CoNiCu$_{10}$ (space group C2/m, #12) was studied in optB88-vdW (remark: doubtful: it includes the strain energy of another functional's geometry), where its energy of formation equals 0.06 eV per atom.
Ag$_{2}$CdGeTe$_{4}$ (space group I-42m, #121) was studied in DFT (LDA), where its energy of formation equals -0.01 eV per atom.
Within DFT (LDA), CuAl$_{2}$Ga$_{3}$O$_{8}$ (space group R3m, #160) (remark: doubtful: it includes the strain energy of another functional's geometry) is found to have an energy of formation of -2.29 eV per atom.
Cs$_{2}$SiCl$_{6}$ (space group Fm-3m, #225) was studied in AM05, where its energy of formation equals -1.57 eV per atom.